According to PBEsol, the (100) facet of BaCa3Pd (I4mm, No. 107) (film thickness 5.7 Å) has a work function of 1.45 eV. According to SCAN+rVV10, the (0001) facet of Mo6V (R-3m, No. 166) (film thickness 12.6 Å) has a work function of 4.09 eV. According to PBEsol, the (110) facet of Pd3Pt5 (P4/mmm, No. 123) (film thickness 9.8 Å) has a work function of 5.53 eV. At the LDA+SOC level, the (110) facet of FeIr2Rh (Pmm2, No. 25) (film thickness 4.3 Å) (remark: not the ground state) shows a work function of 5.54 eV. At the HSE06 level, the (001) surface of AuBiTe (P213) (13.8 Å film) shows a work function of 4.32 eV. At the HSE06 level, a (100) film of Y2IrSi2 (about 13 Å thick (on the ordered crystal's own axes)) shows a work function of 3.45 eV. According to PBEsol, the (100) facet of Ga2IrPdSr (P4/nmm, No. 129) (film thickness 6.5 Å) has a work function of 3.85 eV. At the PBEsol level, the (110) surface of K3Sb2 (C2/c) (12.9 Å film) shows a work function of 2.42 eV. According to LDA, the (010) facet of MoN2Zr (Pnma, No. 62) (film thickness 6.1 Å) has a work function of 3.53 eV. According to HSE06, the (001) facet of NbSn (Cmcm, No. 63) (film thickness 17.7 Å) has a work function of 3.75 eV. At the r2SCAN level, the (100) surface of VFePtPd (I-4m2) (7.5 Å film) (remark: doubtful) shows a work function of 4.29 eV. At the HSE06 level, the (10-10) facet of AsRhTi (P-62m, No. 189) (film thickness 5.6 Å) shows a work function of 4.06 eV. According to LDA, a free-standing 2D crystal of MnS4Sn (P2/m, No. 10) (3-layer) has a work function of 6.33 eV. At the PBEsol level, the (001) facet of GaPdSc (Pnma, No. 62) (film thickness 3.7 Å) shows a work function of 4.36 eV. At the HISS level, the (110) facet of AgBa4Ca (P4/mmm, No. 123) (film thickness 11.6 Å) shows a work function of 2.33 eV. According to HSE06, a slab model of the (10-11) surface of Mo2Ta2W3 (slab thickness of about 11 Å, indexed in the ordered cell, Ta atoms nearest the surface replaced with Al) has a work function of 4.40 eV. At the r2SCAN level, the (11-20) surface of PtAg3 (R-3m) (7.0 Å film) shows a work function of 4.32 eV. At the r2SCAN level, the (100) facet of Ga2MgY2 (P4/mbm, No. 127) (film thickness 14.6 Å) shows a work function of 3.23 eV. At the OFR2 level, the (010) facet of Rh5Si3 (Pbam, No. 55) (film thickness 15.2 Å) shows a work function of 4.32 eV. According to PBEsol, the (0001) surface of Ni2Sn3 (P63/mmc) (18.5 Å film) has a work function of 3.99 eV. According to PBEsol, the (10-10) facet of CoGeW (P-62m, No. 189) (film thickness 15.6 Å) has a work function of 4.47 eV. At the HSE06 level, the (110) facet of CrMnV2 (Fm-3m, No. 225) (film thickness 8.1 Å) shows a work function of 4.90 eV. According to PBEsol, the (101) facet of Ag4Al3 (I4/mmm, No. 139) (film thickness 8.5 Å) has a work function of 4.25 eV. At the LDA level, the (11-20) surface of Nb4GeC2Sb (P-6m2) (8.2 Å film) shows a work function of 4.28 eV. At the PBEsol level, the (111) surface of Ni2Si (Fm-3m) (15.2 Å film) shows a work function of 4.58 eV. Experimentally, Ni2Si (Pnma) has a work function of 4.94 eV. At the PBEsol level, the (001) surface of Ta (Im-3m) (11.5 Å film) shows a work function of 3.90 eV. When it is measured, the work function is 4.15 eV (single crystal, (001) face). At the r2SCAN level, Al substituting for Pt (next to 6 Se) in a sheet of Pt2SSe3 (1 in 12) (remark: doubtful) shows a work function of 6.22 eV. According to PBEsol, the (10-11) facet of Cu2PdTi2Zn2 (R-3m, No. 166) (film thickness 10.8 Å) has a work function of 3.38 eV. At the PBEsol level, the (11-20) surface of AuCu5Sn6 (P-31m) (7.2 Å film) shows a work function of 4.27 eV. According to rev-vdW-DF2, a free-standing 2D crystal of titanium(IV) selenide (P63/mmc, No. 194) (1-layer) (remark: doubtful) has a work function of 5.48 eV. According to r²SCAN+SOC, Br substituting for Te (site 3 of 3) in a sheet of HfZr2Se3Te3 (1 in 9) has a work function of 4.86 eV. According to PBEsol, the (001) facet of AsSc2 (P4/nmm, No. 129) (film thickness 14.8 Å) has a work function of 2.69 eV.